Calculated properties

When single hydrogen atom at an oxygen vacancy site in amorphous Al-Sn-Zn oxide, cation ratio Al:Sn:Zn = 1:2:4 is calculated with DFT (r2SCAN) (remark: a learned potential made the glass; not checked against measurements), the σ(ΔE) over sites per H for vacancy filling from H2(g), q_empty = 0, q_filled = +1, E_F = E_CBM is 0.49 eV and the σ(ΔE) over sites per H for vacancy filling from H2(g), q_empty = +2, q_filled = +1, E_F = E_CBM is 0.29 eV.